Simulation summary

r2SCAN+rVV10 predicts that an isolated Ta adatom at a close-packed step edge of Pt(100) (remark: this method missed its lab check on metal adatoms; the program warned about an electronic state; one such structure, met by chance) has a free-atom-referenced adsorption energy once the atom has entered or restructured the surface of -10.990 eV.